Calculated properties

DFT (r2SCAN) gives YRhIrB2 (I-4m2) an imaginary dielectric function ε_2 (interband only) at 0.5 eV of 15, an imaginary dielectric function ε_2 (interband only) at 0.75 eV of 16, an imaginary dielectric function ε_2 (interband only) at 1 eV of 18, an imaginary dielectric function ε_2 (interband only) at 1.25 eV of 14, an imaginary dielectric function ε_2 (interband only) at 1.5 eV of 11 and an imaginary dielectric function ε_2 (interband only) at 2 eV of 14.
DFT (r2SCAN) gives Au3CoY4 (P4/mmm) an imaginary dielectric function ε_2 (interband only) at 0.5 eV of 52, an imaginary dielectric function ε_2 (interband only) at 0.75 eV of 44, an imaginary dielectric function ε_2 (interband only) at 1 eV of 25, an imaginary dielectric function ε_2 (interband only) at 1.25 eV of 14, an imaginary dielectric function ε_2 (interband only) at 1.5 eV of 11 and an imaginary dielectric function ε_2 (interband only) at 2 eV of 7.6.
r2SCAN+rVV10 gives AgSe6Sn3 (R3) an imaginary dielectric function ε_2 (interband only) at 0.5 eV of 2.0, an imaginary dielectric function ε_2 (interband only) at 0.75 eV of 5.3, an imaginary dielectric function ε_2 (interband only) at 1 eV of 9.5, an imaginary dielectric function ε_2 (interband only) at 1.25 eV of 7.9, an imaginary dielectric function ε_2 (interband only) at 1.5 eV of 6.2 and an imaginary dielectric function ε_2 (interband only) at 2 eV of 8.5.
DFT (r2SCAN) gives Cu2Rh3Sr (P6/mmm) an imaginary dielectric function ε_2 (interband only) at 3 eV of 10 and an imaginary dielectric function ε_2 (interband only) at 5 eV of 5.3.